Simulation summary

With MACE-MPA-0 (machine-learned potential), we obtain for the α-Ti (0001) surface (film thickness 9.3 Å) a surface formation energy of 1.9 J/m². Measurements on Ti (P63/mmc) find a mean surface energy of 1.7 J/m².

With DFT-r2SCAN, we obtain for the (001) surface of PbF2 (P41212) (6.0 Å film) a surface formation energy of 0.4 J/m².

Calculations on the monoclinic TiMgO3 (100) surface (C2/m) (film thickness 6.3 Å) with PBE+U (remark: doubtful: it includes the strain energy of another functional's geometry) yield a surface formation energy of 0.3 J/m².

With rev-vdW-DF2, we obtain for the tetragonal Zr2HfN3 (001) surface (I4/mmm) (film thickness 6.9 Å) a surface formation energy of 1.9 J/m².

With DFT-PBE, we obtain for the monoclinic HfO2 (001) surface (P21/c) (film thickness 10.5 Å) (remark: doubtful: the cells may differ in a second way, such as a distortion that only some of them made, so their differences needn't come from the stated change) a surface formation energy of 1.4 J/m².

With PET-OMat-S (machine-learned potential), we obtain for the hexagonal MoZrN2 (11-20) surface (P-6m2) (film thickness 4.5 Å) a surface formation energy of 1.2 J/m².

With DFT-PBE, we obtain for the orthorhombic NiIrSi2 (100) surface (Pmn21) (film thickness 12.2 Å) a surface formation energy of 2.0 J/m².

Calculations on the rhombohedral Y2O3 (0001) surface (R-3c) (film thickness 7.6 Å) with PET-MAD-S 1.6 (machine-learned potential) yield a surface formation energy of 1.6 J/m². When Y2O3 (cubic, Ia-3) is measured, the mean surface energy is 1.66 J/m² (surface enthalpy).

Calculations on the (010) surface of HfZr2CN2 (Imm2) (6.9 Å film) with DFT (LDA) (remark: doubtful: it includes the strain energy of another functional's geometry) yield a surface formation energy of 2.0 J/m².

Calculations on the orthorhombic CuAuSb (010) surface (Pmm2) (film thickness 14.7 Å) with PET-OMat-S (machine-learned potential) yield a surface formation energy of 0.6 J/m².

With DFT-PBE, we obtain for the tetragonal NbAs (100) surface (I41md) (film thickness 6.9 Å) (remark: doubtful: it includes the strain energy of another functional's geometry) a surface formation energy of 2.2 J/m².

Calculations on the (10-11) surface of Al (R-3m) (17.5 Å film) with DFT-r2SCAN yield a surface formation energy of 0.8 J/m². In experiments on Al (Fm-3m), the mean surface energy is 0.98 J/m² (crystal-vapor).

With SevenNet-l3i5 (machine-learned potential), we obtain for the monoclinic Sn7S2Se5 (110) surface (C2/m) (film thickness 8.1 Å) a surface formation energy of 0.2 J/m².

With DFT-PBE, we obtain for the hexagonal NbTaC2 (11-20) surface (P-6m2) (film thickness 9.2 Å) a surface formation energy of 2.4 J/m².

Calculations on the NiAs-type MgTe (10-10) surface (P63/mmc) (film thickness 14.5 Å) with DFT-r2SCAN yield a surface formation energy of 0.5 J/m².

With DFT (LDA), we obtain for the (100) surface of orthorhombic PtSi (Pnma) (8.4 Å film) (remark: doubtful: it includes the strain energy of another functional's geometry) a surface formation energy of 1.9 J/m².

Calculations on the tetragonal Al5Ni2IrRu2 (110) surface (P4mm) (film thickness 6.3 Å) with DFT-PBE (remark: doubtful: it includes the strain energy of another functional's geometry) yield a surface formation energy of 1.9 J/m².

With SevenNet-l3i5 (machine-learned potential), we obtain for the (010) surface plane of baddeleyite (ZrO2) (film thickness 7.9 Å) a surface formation energy of 2.0 J/m². Experiment gives ZrO2 (monoclinic, P21/c) a mean surface energy of 2.9 J/m² (surface enthalpy, hydrated surface, averaged over facets, calorimetry on nanoparticles).

Calculations on the orthorhombic HgCd4Te5 (100) surface (Imm2) (film thickness 6.9 Å) with DFT-PBEsol yield a surface formation energy of 0.3 J/m².

With DFT-PBEsol, we obtain for the hexagonal PbPt (10-10) surface (film thickness 7.5 Å) a surface formation energy of 0.8 J/m².

With DFT (LDA), we obtain for the monoclinic SnGe3Se2Te2 (010) surface (Cm) (film thickness 8.2 Å) (remark: doubtful: it includes the strain energy of another functional's geometry) a surface formation energy of 0.4 J/m².

Calculations on the (11-20) surface of Ga2Al3As4Sb (R3m) (4.1 Å film) with MACE-MPA-0 (machine-learned potential) yield a surface formation energy of 0.5 J/m².

With DFT-PBE, we obtain for the sphalerite ZnTe (110) surface (film thickness 4.4 Å) a surface formation energy of 0.2 J/m². As measured, it has a surface energy of 0.56 J/m² ((110) face, fracture energy, fracture experiments).

With CHGNet 0.3.0 (machine-learned potential), we obtain for the C49 HfGe2 (010) surface (film thickness 14.7 Å) a surface formation energy of 0.6 J/m².